Computed values

According to rSCAN, a sheet of cobalt(II) iodide (remark: doubtful) has an electron affinity (EA) of 5.0 eV.
At the WC level, a sheet of ordered MoS1.5Se0.5 (remark: doubtful) shows an electron affinity (EA) of 4.3 eV.